With DFT (r2SCAN), we obtain for a neutral missing Al atom (VAl) in Ta₂Co₂AlSb (space group I4̄2d) (simulation box of 24 atoms) a mean outward displacement of first-shell atoms from the defect site of 0.055 Å and a greatest distance moved by any host atom of 0.096 Å.

Calculations on neutral Ag on the Rh site (AgRh) in RhAg₇ (space group Fm3̄m) (simulation box of 32 atoms) with DFT (r2SCAN) yield a mean outward displacement of first-shell atoms from the defect site of 0.029 Å and a greatest distance moved by any host atom of 0.029 Å.

Calculations on a neutral missing N atom (VN) in Sr₆N₂BiSb (space group Fm3̄m) (simulation box of 30 atoms) with DFT (r2SCAN) yield a mean outward displacement of first-shell atoms from the defect site of 0.117 Å and a greatest distance moved by any host atom of 0.154 Å.

With DFT (r2SCAN), we obtain for a neutral Mg vacancy in MgCd2ZnSe4 (space group P-42m) (32-atom cell) a mean outward displacement of first-shell atoms from the defect site of -0.132 Å and a greatest distance moved by any host atom of 0.152 Å.

With DFT (r2SCAN), we obtain for a neutral missing P atom (VP) (site 1 of 2) in Al₄P₂AsSb (space group I4̄) (simulation box of 40 atoms) a mean outward displacement of first-shell atoms from the defect site of -0.190 Å and a greatest distance moved by any host atom of 0.381 Å.

Calculations on a neutral missing Zn atom (VZn) (site 1 of 4) in Mg₃HgZn₄Te₈ (space group P3m1) (simulation box of 48 atoms) with DFT (r2SCAN) yield a mean outward displacement of first-shell atoms from the defect site of -0.014 Å and a greatest distance moved by any host atom of 0.147 Å.

With hybrid DFT (HSE06), we obtain for a neutral missing Cd atom (VCd) (next to 2 S and 2 Se) in Cd₂Zn₄S₅Se (space group Cm) (simulation box of 36 atoms) a mean outward displacement of first-shell atoms from the defect site of -0.365 Å and a greatest distance moved by any host atom of 0.764 Å.

Calculations on a neutral missing Pt atom (VPt) (next to 5 S and 1 Se) in Pt₂S₃Se (space group Pm) (simulation box of 24 atoms) with r²SCAN+D3(BJ) (remark: doubtful: the cell, or its vacuum, may be too small for this result) yield a mean outward displacement of first-shell atoms from the defect site of 0.038 Å and a greatest distance moved by any host atom of 0.541 Å.

Calculations on a neutral missing Al atom (VAl) (site 3 of 4) in Sr₂Zn₃Al₅ (space group P4̄m2) (simulation box of 30 atoms) with DFT (r2SCAN) yield a mean outward displacement of first-shell atoms from the defect site of -0.132 Å and a greatest distance moved by any host atom of 0.149 Å.

Calculations on a neutral missing Te atom (VTe) (site 6 of 6) in BiInSb₂Te₆ (space group P1) (simulation box of 30 atoms) with r²SCAN+D3(BJ) yield a mean outward displacement of first-shell atoms from the defect site of -0.148 Å and a greatest distance moved by any host atom of 0.432 Å.

With DFT (r2SCAN), we obtain for a neutral missing Al atom (VAl) in Al₂AsBi (space group I4̄2d) (simulation box of 32 atoms) a mean outward displacement of first-shell atoms from the defect site of -0.180 Å and a greatest distance moved by any host atom of 0.384 Å.

With DFT (r2SCAN), we obtain for a neutral missing Fe atom (VFe) (next to 8 Fe) in Fe₈Co (space group I4/mmm) (simulation box of 27 atoms) a mean outward displacement of first-shell atoms from the defect site of -0.100 Å and a greatest distance moved by any host atom of 0.100 Å.